Calculated properties

amorphous In-Ga-Zn oxide (In:Ga:Zn = 4:1:1), In atom (neighbours O at 2.11, 2.15, 2.25, 2.30 and 2.55 Å; H at 1.80 Å; nearest metal In at 3.15 Å; 1.8 Å from the defect) at an O vacancy holding one H (charge -1; as H on metal; the missing O was bonded to 4 In; nearest metals In at 1.9 Å, In at 1.9 Å, In at 2.2 Å, In at 2.7 Å and In at 3.9 Å)
functional: r2SCAN meta-GGA
remark: not checked against measurements; a learned potential made the glass; it may ionize in a larger cell; metals trap two of the electrons, and in HSE06 such forms are almost never as stable as charge +1; without the cell's charged background, about 0.2 eV higher per unit of positive charge; with the core hole its sign may differ
initial-state In 1s core-level binding energy shift relative to the In average in the defect-free film: 0.26 eV
initial-state In 1s core-level binding energy shift relative to the same atom in the defect-free structure: 0.18 eV

amorphous La2Si2O7 network, reaction Si-O + H2S → Si-SH + H-O of one molecule with one Si-O bond, for one 1.61 Å Si–O bond chosen for a low-energy transition state, attacked Si bonded to 4 O, leaving O bonded to 1 Si and 2 La at 99° and 109° to that bond
functional: transition-state theory on r2SCAN+rVV10
remark: not checked against measurements; a learned potential made the glass; other bonds change too; includes the molecule's move from another atom, where it may react more easily; the attacked bond doesn't fully break; no tunnelling or back reaction
lg A at 25 °C (prefactor A in s⁻¹, incl. ZPVE contribution): 14.4
lg A at 400 °C (prefactor A in s⁻¹, incl. ZPVE contribution): 13.6
lg A at 900 °C (prefactor A in s⁻¹, incl. ZPVE contribution): 13.4

NbB2 in P6/mmm, no. 191, nickel interstitial (Ni_{i})
functional: RPBE on r2SCAN geometries
remark: not checked against measurements; it pushes an atom of B off its site
dissolution energy of Ni, referenced to bulk Ni: 4.53 eV

amorphous gallium zinc oxide with an atomic Ga:Zn ratio of 1:2, Zn atom (with a share of the trapped electrons; neighbours O at 1.90, 1.99 and 2.29 Å; nearest metal Zn at 2.40 Å; 1.69 Å from the defect) at an O vacancy (charge 0; the missing O was bonded to 1 Ga and 3 Zn; nearest metals Zn at 1.7 Å, Zn at 1.8 Å, Zn at 1.9 Å, Ga at 3.0 Å and Zn at 3.2 Å)
functional: LAK on r2SCAN geometries
remark: such values missed their lab check; a learned potential made the glass; includes a lasting rearrangement of the glass
QCC C_Q for Zn-67: 30.8 MHz
EFG asymmetry parameter η: 0.53

surface reaction HCHO_ads → CH2_ads + O_ads on HfN(100), Hf/N termination
functional: r2SCAN+rVV10//rev-vdW-DF2
remark: not checked against measurements
energy of reaction with all species adsorbed separately: -0.31 eV

HF2⁻-mediated In–O bond cleavage in the In(OH)2(H2O)-OSi(OH)3 cluster model of indium silicate in aqueous solution, 1 M etchant, 3 more waters treated explicitly, bond from the metal to the incoming group forms first
functional: ωB97M-V/SMD//B3LYP-D4
remark: this method missed its lab check; includes the metal's uptake of water; the metal may hold too few waters; forms with a further bridge, which can be much lower, were left out
G_rel of intermediate 3 (bond intact, new non-H2O ligand on metal, zero at separated reactants, 25 °C): -52.6 kJ/mol
free energy of the In–O bond-breaking transition state TS4 relative to the isolated reactants at 25 °C: -33.2 kJ/mol
Gibbs energy ΔG of the post-reactive complex relative to the reactants at infinite separation (25 °C): -57.4 kJ/mol

ZnTe in F-43m, Ge on Zn's site, net spin 0 μB at charge +2 and 1 μB at charge +1
functional: HISS + one-dimensional multiphonon theory with HSE06 coupling
remark: other routes probably dominate; depends on where the coupling is taken; such values missed their lab check badly, and real capture can be far faster
direct NMP hole capture cross section, 300 K, charge state +1: 8.6e-21 cm²

tetragonal HfO2, indium replacing hafnium (In_{Hf})
functional: r2SCAN meta-GGA
off-center displacement of In (charge state +1): 0.14 Å

CoSi2 in Fm-3m, no. 225, one F atom captured by the Co monovacancy, fluorine with 2 Si in its first coordination shell
functional: RPBE on rescaled r2SCAN geometries
remark: not checked against measurements
vacancy trapping energy of interstitial fluorine neglecting zero-point energy (positive when trapping is favorable): 1.16 eV
zero-point-corrected vacancy binding energy E_bind of interstitial F (ZPE from r2SCAN, positive when binding is favorable): 1.16 eV

alpha-Al2O3, tin replacing aluminum (Sn_{Al}), total spin moment of 0 μB in the +1 charge state and 1 μB in the 0 charge state
functional: r2SCAN meta-GGA
remark: one charge is never the lowest (negative U); such barriers missed their lab check, and real ones can be far lower
Eb (Marcus), electron capture, q = +1: 0.01 eV
classical barrier for hole capture at charge state 0 (configuration-coordinate diagram): 2.26 eV
Marcus activation energy for hole capture by the defect in charge state 0: 1.67 eV

polar orthorhombic (Pca21) HfO2 with Mg on 6.25% of the cation sites and compensating vacancies on 3.12% of the O sites, (111)-oriented film at 0% epitaxial strain, biaxial, one Hf30Mg2O62 special quasirandom structure, uniform switching in which polar layers become spacers and vice versa
functional: r2SCAN+rVV10
mean anion displacement relative to the cations: 0.507 Å
mean effective charge of an anion over its switching displacement: -1.96 e

gaseous Ni(Me-amd)I, Me-amd: N,N'-dimethylacetamidinate
functional: PW6B95-D3(BJ)//ωB97X-D3(BJ)
remark: the singlet is spin-contaminated, so the true gap may be twice this
singlet–triplet gap (ES − ET): 31.5 kJ/mol

InAs (F-43m) with Al on 1.56% of the In sites (2.8×10²⁰ cm⁻³), periodic array of neutral dopants, at the undoped r2SCAN+rVV10 lattice, no spin-orbit coupling
functional: TASK on r2SCAN geometries
remark: not checked against measurements
scattering potential of the dopant for conduction electrons (product of cell volume and r.m.s. matrix element, wave vector change 0.45 Å⁻¹, 1.25 eV from the band edge): 30 eV Å³

gas-phase ion-pair formation e⁻ + AsH(OiPr)2 → AsH(OiPr)⁻ + OiPr⁺ (rearranged) + e⁻
functional: ωB97M-V//ωB97X-D3(BJ)
remark: not checked against measurements
thermochemical threshold at 0 K: 7.66 eV

α-quartz GeO2 in P3121, Hf on Ge's site next to a vacancy of Ge, charge -1, spin 1/2, about C1 symmetry, nucleus: O with 1 O at 1.31 Å and 1 Hf at 2.57 Å, part of the defect and with the most spin
functional: HSE06 hybrid DFT
¹⁷O Fermi contact term: -52.0 MHz
uniaxial hyperfine constant b of the oxygen-17 nucleus (A∥ = a + 2b): -114 MHz
¹⁷O NQCC: 17.7 MHz
EFG asymmetry parameter η: 0.67
N↑ − N↓ in the atom's Voronoi cell: 0.658 electrons
local s-channel spin population (PAW-sphere projection): 0.011 electrons

OH⁻-induced Si–H bond rupture in Si(SiH3)3-H (a molecular model of silicon) in aqueous media, no additional explicit H2O molecules, 1 mol/L etchant, associative route
functional: DLPNO-CCSD(T)/CBS//B3LYP-D4 plus ωB97M-V/SMD solvation
remark: this method missed its lab check; the change with temperature is unreliable; with so few waters the barrier may be far off
log10 of the Eyring rate constant per bond (s⁻¹) at 80 °C and 1 M etchant: 6.2

ordered Hf0.5Zr0.5O2 in Pc, no. 7, fluorine replacing oxygen paired with yttrium replacing hafnium (F_{O}–Y_{Hf}), alloy with ordered site occupancies, energetically preferred defect structure taken separately for each charge
functional: r2SCAN meta-GGA
remark: not checked against measurements
minimum principal component of the elastic dipole tensor for q = 0 (positive = expansive): 6.5 eV
middle principal value of the elastic dipole tensor Pij at q = 0 (positive = expands the crystal): 8.8 eV
elastic dipole tensor, max. principal value (q = 0, > 0 for expansion): 12.6 eV

Ti2AlN in P63/mmc, Sn migration by the vacancy mechanism, on Al's site, paired with a vacancy of Al
functional: PBEsol on r2SCAN geometries
remark: not checked against measurements
binding energy of the solute–vacancy pair (positive values mean binding): 0.25 eV

amorphous form of InGaZnO4, Ga atom (bonded to 5 O; to 4 O without the defect; 3.53 Å from the defect) at interstitial H (charge +1; as a hydroxyl; nearest metals Ga at 2.3 Å, In at 2.5 Å, Zn at 2.5 Å, In at 2.8 Å and In at 3.4 Å)
functional: HSE06 on r2SCAN geometries
remark: such values missed their lab check; a learned potential made the glass; includes a lasting rearrangement of the glass
gallium-71 quadrupolar coupling C_Q: 12.5 MHz

cleavage of NbF5* into NbF4* + F* on a NbSi2(10-12) slab terminated by Si and pre-covered by 6.5 CH3 per nm², lateral cell area: 1.53 nm²
functional: r2SCAN+rVV10//rev-vdW-DF2
remark: the same calculation in rev-vdW-DF2 missed its lab check on clean surfaces' barriers; the surface itself rearranges; an adsorbed state may be short-lived; the layer rearranges into a higher form than its reference, and a lower one may exist; may include a further rebuilding of the surface; only an estimate, as no saddle converged
Ea from the adsorbed reactant: 0.94 eV

amorphous gallium zinc oxide with an atomic Ga:Zn ratio of 2:1, Ga atom (bonded to 5 O; 3.65 Å from the defect) at an O vacancy holding one H (charge +1; as H on metal; the missing O was bonded to 3 Ga; nearest metals Ga at 1.8 Å, Ga at 1.9 Å, Ga at 2.8 Å, Ga at 3.5 Å and Ga at 3.7 Å)
functional: LAK on r2SCAN geometries
remark: such values missed their lab check; a learned potential made the glass; includes a lasting rearrangement of the glass; the sign means little, as η is near 1
gallium-71 quadrupolar coupling C_Q: -16.9 MHz

2H-MoTe2 in P63/mmc, Pb on Mo's site
functional: r2SCAN+rVV10 with HSE06 band edges
remark: such peaks were too low in GaN
emission peak energy for radiative hole capture in charge state -1: 0.73 eV

gaseous SbMe2(NiPr2), name: (diisopropylamido)dimethylantimony
functional: G0W0@ωB97X-D3(BJ)//ωB97X-D3(BJ)
binding energy of the occupied level numbered 1 from the HOMO, degenerate sets counted once: 7.7 eV

Al0.25Ga0.75N/GaN(0001) with the Al0.25Ga0.75N coherently strained to the substrate, Ga atom (bonded to 3 N at 1.86 to 1.87 Å; 2.4 Å from the defect's centre; 6.0 Å into the GaN from the interface at the Ga face (0001) of GaN) at an N vacancy (charge +3; 6.2 Å into the GaN from the interface at the N face (000-1) of GaN) in a stack
functional: PBEsol ΔSCF on HSE06 geometries
remark: atoms' shifts narrowly missed their lab check; one small model of the interface; the alloy is an ordered stand-in; a final state kept from drawing electrons into an empty level
ΔBE (Ga 2p, same atom, with defect minus without): 1.70 eV
initial-state Ga 2p binding energy shift relative to the same atom in the defect-free structure: 1.95 eV
final-state term of ΔEB(Ga 2p) relative to the same atom in the defect-free model: -0.25 eV

amorphous In-Ga-Zn-O (In:Ga:Zn = 2:3:1), O atom (bonded to 1 In, 2 Ga and 1 Zn at 1.88 to 2.42 Å), defect-free quenched configuration #3
functional: HSE06 on r2SCAN geometries
remark: such values missed their lab check; a learned potential made the glass
¹⁷O NMR quadrupolar coupling parameter C_Q: 3.70 MHz

an extra Ge atom in amorphous silicon oxycarbide with 9% C and no H, Fermi level at mid-gap
functional: HSE06 on r2SCAN geometries
remark: not checked against measurements; the glass is a bond-switching model; no lower charge was tried
equilibrium charge state: 0.00 e

β-Si3N4 in P63/m, S on N's site, 2c (on the threefold axis) N site, charge -1
functional: r2SCAN meta-GGA
off-center displacement of S: 0.23 Å

Au(111) (clean surface), ordered monolayer of the phosphonic acid C7H9O3P (R-PO(OH)2 → RPO3H* + ½ H2, R = benzyl), 3.43 molecules/nm², 1 per cell
functional: BEEF-vdW on rev-vdW-DF2 geometries
remark: not checked against measurements; without the herringbone reconstruction
energy change per molecule on reaction of the gas with the uncoated surface (negative if energy is released): -0.27 eV
work function of the surface without the monolayer: 5.35 eV

AuAl2 in Fm-3m, no. 225, isolated 0.21 nm thick (110) slab, 1 monolayer
functional: RPBE on rescaled r2SCAN geometries
N(EF): 0.957 states/(eV atom)

intermediate in the gas-phase ligand-exchange reaction NbI5 + BCl3 → NbClI4 + BCl2I, total spin 0, having both the existing and the new bonds
functional: PBE0-D3(BJ)//ωB97X-D3(BJ)
remark: not checked against measurements
relative enthalpy at 298 K (vs. separated reactants): 1.3 kJ/mol

complexation equilibrium [Pd(C2O4)(H2O)2](aq) + C2O4²⁻(aq) ⇌ [Pd(C2O4)2]²⁻(aq) + 2 H2O, ligand, in any protonation state: oxalate
functional: PBE0-D3(BJ)/SMD//B3LYP-D4 with 12 explicit outer waters
remark: the same calculation in ωB97M-V/SMD missed its lab check; the method's mean absolute error on like measurements is 3.3 log units
lg K for complex formation at 25 °C: 4.9

cubic Sc2O3, aluminum replacing scandium paired with fluorine replacing oxygen (Al_{Sc}–F_{O}), charge state -1, at the Sc site with 6 O neighbors at 2.12 Å
functional: r2SCAN meta-GGA
average net Bader charge of 2 oxygen atoms at a distance of 2.0 Å from the defect centre: -1.47 e
average net Bader charge of 2 oxygen atoms at a distance of 2.2 Å from the defect centre: -1.46 e
net Bader charge of one scandium atom located 2.7 Å from the center of the defect, for the lower-valued of 2 kinds of site there: 1.77 e
Sc QTAIM charge (single atom, 2.7 Å from the defect centre, higher-valued of 2 site types there): 2.06 e
Bader effective charge of an individual O atom at a distance of 2.8 Å from the defect center: -1.48 e
Bader effective charge of an individual Sc atom at a distance of 3.0 Å from the defect center: 1.68 e